formula  case  theory  remark  gallium-69 contact hyperfine constant [MHz]  anisotropic part (A∥ − a_iso)/2 of the ⁶⁹Ga hyperfine interaction [MHz]
gallium(III) nitride  Ru-on-Ga substitution (Ru(Ga)), charge +2, spin 1/2, about Cs symmetry, nucleus: Ga with 4 N at 1.92 to 2.03 Å, 3.2 Å from the atom with the most spin, mean of 2 alike  DD-PBE0 on HSE06 geometries  the isotropic part lacks core polarization  7.29  2.01